One impact of a neutral 50 eV Ar atom on p(2×2)-reconstructed Si(100) (initially bare, buckled dimers) after an uptake of 10.2 Cl atoms nm⁻² (incident along the normal, aimed at a point 0.1 Å from the middle of the widest gap between the top atoms, on a line that passes 0.29 Å from Cl 1.1 Å below the top and 0.60 Å from Si 3.0 Å below the top, slab at 0 K, depths below the host's highest atom, negative above it) was studied in r²SCAN molecular dynamics (remark: the slab is thin for this impact; one trajectory, not a mean), where its depth of the projectile (at 0.8 fs) equals -2.55 Å, its depth of the projectile (at 5 fs) equals -1.90 Å, its depth of the projectile (at 9.2 fs) equals -1.25 Å, its depth of the projectile (at 13.5 fs) equals -0.61 Å, its depth of the projectile (at 18.8 fs) equals 0.01 Å and its depth of the projectile (at 20.1 fs) equals 0.10 Å.